Computed values

1. CsIr(PO4)2 (C2/m): r2SCAN first-neighbor distance r(P–O) 1.48 angstrom, first-neighbor distance r(Ir–O) 1.95 angstrom, first-neighbor distance r(Cs–O) 3.11 angstrom
2. Ba4InGe3 (Pmm2): r2SCAN minimum Ge–Ge interatomic distance 2.71 angstrom, first-neighbor distance r(In–Ge) 2.79 angstrom, first-neighbor distance r(Ba–Ge) 3.48 angstrom, first-neighbor distance r(Ba–In) 3.53 angstrom
3. Mn4PdS8 (C2/m, #12): r2SCAN first-neighbor distance r(Mn–S) 2.31 angstrom, first-neighbor distance r(Pd–S) 2.47 angstrom
4. KNa4Ag3F12 (Im-3, #204): r2SCAN first-neighbor distance r(Ag–F) 2.03 angstrom, first-neighbor distance r(Na–F) 2.24 angstrom, first-neighbor distance r(K–F) 2.98 angstrom
5. VNi2Al3 (P4/mmm, #123): r2SCAN first-neighbor distance r(Ni–Al) 2.46 angstrom, first-neighbor distance r(V–Al) 2.76 angstrom
6. Y2SnTe (R-3m): r²SCAN+rVV10 first-neighbor distance r(Y–Sn) 3.04 angstrom, first-neighbor distance r(Y–Te) 3.16 angstrom
7. Au5SnSb2 (P21/m): r2SCAN first-neighbor distance r(Au–Sb) 2.76 angstrom, first-neighbor distance r(Au–Sn) 2.78 angstrom
8. Sr2MgPuO6 (P2_1/c, #14): r2SCAN first-neighbor distance r(Pu–O) 2.01 angstrom, first-neighbor distance r(Mg–O) 2.09 angstrom, first-neighbor distance r(Sr–O) 2.54 angstrom
9. CsKVCl6 (Cm, #8): r²SCAN+U+rVV10 first-neighbor distance r(V–Cl) 2.31 angstrom, first-neighbor distance r(K–Cl) 3.31 angstrom, first-neighbor distance r(Cs–Cl) 3.44 angstrom
10. Pd5AuSn4 (Immm, #71): r2SCAN first-neighbor distance r(Pd–Sn) 2.70 angstrom, first-neighbor distance r(Au–Sn) 2.83 angstrom
11. NaSn(AsO4)(CO3) (P21): r2SCAN first-neighbor distance r(C–O) 1.22 angstrom, first-neighbor distance r(As–O) 1.67 angstrom, first-neighbor distance r(Sn–O) 2.02 angstrom, first-neighbor distance r(Na–O) 2.36 angstrom
12. ZrNi2B2 (I4/mmm): r2SCAN minimum B–B interatomic distance 1.79 angstrom, first-neighbor distance r(Ni–B) 2.15 angstrom, first-neighbor distance r(Zr–B) 2.59 angstrom
13. YCrFeSi2 (I-4m2, #119): r2SCAN first-neighbor distance r(Cr–Si) 2.38 angstrom, first-neighbor distance r(Fe–Si) 2.38 angstrom, first-neighbor distance r(Y–Si) 3.02 angstrom
14. LiSrMnBr6 (P312): r²SCAN+U+rVV10 first-neighbor distance r(Mn–Br) 2.59 angstrom, first-neighbor distance r(Li–Br) 2.66 angstrom, first-neighbor distance r(Sr–Br) 3.04 angstrom
15. LaYSeS (R3m, #160): r2SCAN first-neighbor distance r(Y–S) 2.74 angstrom, first-neighbor distance r(La–S) 2.91 angstrom, first-neighbor distance r(Y–Se) 2.93 angstrom
16. SrNiIn3 (I4mm): r2SCAN first-neighbor distance r(Ni–In) 2.51 angstrom, first-neighbor distance r(Sr–In) 3.43 angstrom
17. Sr2Pt3ZnSb4 (P-4m2, #115): r2SCAN first-neighbor distance r(Pt–Sb) 2.64 angstrom, first-neighbor distance r(Zn–Sb) 2.74 angstrom, first-neighbor distance r(Sr–Sb) 3.52 angstrom
18. BaMg2In2 (P4/nmm): r2SCAN first-neighbor distance r(Mg–In) 2.89 angstrom, first-neighbor distance r(Ba–Mg) 3.75 angstrom
19. RbSrZnCl5 (C2/c, #15): r²SCAN+rVV10 first-neighbor distance r(Zn–Cl) 2.27 angstrom, first-neighbor distance r(Sr–Cl) 2.75 angstrom, first-neighbor distance r(Rb–Cl) 3.11 angstrom
20. Ca2Ir2Sn2B (C2/m, #12): r2SCAN first-neighbor distance r(Ir–B) 1.91 angstrom, first-neighbor distance r(Ir–Sn) 2.62 angstrom, first-neighbor distance r(Ca–B) 2.83 angstrom
21. Fr2TlSbI6 (Fm-3m): r²SCAN+rVV10 first-neighbor distance r(Sb–I) 3.00 angstrom, first-neighbor distance r(Tl–I) 3.23 angstrom, first-neighbor distance r(Fr–I) 4.40 angstrom
22. BaIn2Ga4 (Immm, #71): r2SCAN minimum Ga–Ga interatomic distance 2.58 angstrom, first-neighbor distance r(In–Ga) 2.65 angstrom, first-neighbor distance r(Ba–Ga) 3.47 angstrom
23. Nb6FeAl (Pm-3, #200): r2SCAN minimum Nb–Nb interatomic distance 2.51 angstrom, first-neighbor distance r(Nb–Fe) 2.86 angstrom, first-neighbor distance r(Nb–Al) 2.89 angstrom
24. KGeF6 (R-3m): r2SCAN first-neighbor distance r(Ge–F) 1.80 angstrom, first-neighbor distance r(K–F) 2.76 angstrom
25. RuPtSb6 (C2/m, #12): r²SCAN+rVV10 first-neighbor distance r(Ru–Sb) 2.60 angstrom, first-neighbor distance r(Pt–Sb) 2.66 angstrom
26. La6GeS5 (C2/m, #12): r²SCAN+rVV10 first-neighbor distance r(La–S) 2.96 angstrom, first-neighbor distance r(La–Ge) 2.98 angstrom
27. KLiBaBr4 (P2_1/m, #11): r²SCAN+rVV10 first-neighbor distance r(Li–Br) 2.45 angstrom, first-neighbor distance r(Ba–Br) 3.20 angstrom, first-neighbor distance r(K–Br) 3.29 angstrom
28. CaRuCuSi2 (I-4m2, #119): r2SCAN first-neighbor distance r(Cu–Si) 2.38 angstrom, first-neighbor distance r(Ru–Si) 2.38 angstrom, first-neighbor distance r(Ca–Si) 3.10 angstrom
29. KPaWO6 (Imma, #74): r2SCAN first-neighbor distance r(W–O) 1.91 angstrom, first-neighbor distance r(Pa–O) 2.15 angstrom, first-neighbor distance r(K–O) 2.90 angstrom
30. Ca3CuAg2 (Pnma): r2SCAN first-neighbor distance r(Cu–Ag) 2.62 angstrom, first-neighbor distance r(Ca–Cu) 3.02 angstrom
31. CrPd9Ga2 (P4/mmm, #123): r2SCAN first-neighbor distance r(Pd–Ga) 2.72 angstrom, minimum Pd–Pd interatomic distance 2.73 angstrom, first-neighbor distance r(Cr–Pd) 2.75 angstrom
32. Cu2Se3 (Fdd2): r2SCAN first-neighbor distance r(Cu–Se) 2.34 angstrom